monoclinic SrAu2In5 [C2/m] / MACE-MPA-0 (machine-learned potential) / softest optical mode frequency at q = 0 (negative if unstable): 31.92 cm-1
tetragonal vanadium diantimonide (VSb2) [I4/mcm], lattice parameters set to FeSb2 values / HSE06 / calculated band gap E_g: 0.00 eV
LaNiZnSi [R3m] / r2SCAN / ρ: 6.381 g/cm³ / average nearest-neighbour interatomic distance: 2.573 angstrom / unit cell dimension a: 4.051 angstrom / lattice constant c: 15.99 angstrom / mean bond length between the Si site and its 6 nearest neighbours: 2.443 angstrom
tetragonal Al2SiTe [I-42d], [001]–[100] shear strain: +1.5% / HSE06 / calculated minimum vertical band gap: 1.572 eV / energy relative to the unstrained structure: 0.759 meV/atom / stress in shear: 0.616 GPa
orthorhombic LaLu3Te4F4 [Imm2] / HSE06 / calculated minimum vertical band gap: 1.606 eV
monoclinic Ti2Cu3 [C2/m] / PBEsol / softest optical mode frequency at q = 0 (negative if unstable): 132.7 cm-1
stannite-type copper manganese tin selenide / N12 / near-Fermi-level density of states (DOS, window half-width ≈ 0.2 eV): 0.244 states/eV per atom / spin polarisation near the Fermi level: 19.96 % / largest local magnetic moment (spin contribution): 3.889 Bohr magnetons
CuSiP2 [P-4m2] / r2SCAN / mean atomic volume: 17.6 Å^3/atom
monoclinic Cu2ZrSe3 [C2/m] / HSE06 / calculated band gap E_g: 1.10 eV
SrMnIrAs2 [F222] / PBEsol / ΔE_f: -0.60 eV/atom
HfTi2N2 [Immm], at 10 GPa / PET-OMat-S (machine-learned potential) / mean atomic volume: 11.9 Å^3/atom
hexagonal indium mononitride / HSE12s / calculated band gap E_g: 0.82 eV [lab value: band gap = 0.7 eV (approximate)]